* YIrSi3 [I4mm], (100) surface, 8.3 Å film: HSE06 density of states within about 0.2 eV of the Fermi energy 0.322 states/eV per atom
* lithium indium aluminum selenide Li2InAlSe4 [I-42m, tetragonal]: r²SCAN+rVV10 computed largest energy gap near the Fermi level 2.054 eV, computed E_LUMO − E_HOMO 2.054 eV
* beryllium cadmium mercury telluride BeCdHgTe3 [Cm, monoclinic], (010)-oriented surface, d_slab = 8.7 Å: PBEsol surface energy γ 0.2 J m⁻²
* Ca-Ga-Al compound Ca4Ga2Al [R-3m, rhombohedral], (0001)-oriented surface, d_slab = 16.7 Å: MS0 density of states within about 0.2 eV of the Fermi energy 0.525 states/eV per atom
* tetragonal SrTiO3, potassium substituting for strontium (K_Sr), substitution level 1/8: r²SCAN cell parameter a 5.528 Å, cell parameter along the c axis 7.818 Å, ⟨dNN⟩ (dopant site, 12-fold coordination) 2.816 Å, change in average atomic volume 0.234 %
* W2V2S5Te3 [P3m1, trigonal], neutral interstitial copper atom (Cu_i), 36-atom simulation cell: PBEsol+DMFT largest long-lived d-shell local moment in the paramagnetic state 0.661 μB, largest equal-time local magnetic moment of any d shell 1.962 μB
* strontium calcium palladium phosphide SrCaPd2P2 [Pmm2, orthorhombic]: r²SCAN computed bandgap 0.0 eV
* Ta2Nb, (10-10) film, about 12 Å thick ({211} on the underlying cubic axes): PBEsol+DMFT largest long-lived d-shell local moment in the paramagnetic state 0.130 μB, largest equal-time local magnetic moment of any d shell 1.735 μB, mass enhancement m*/m 1.033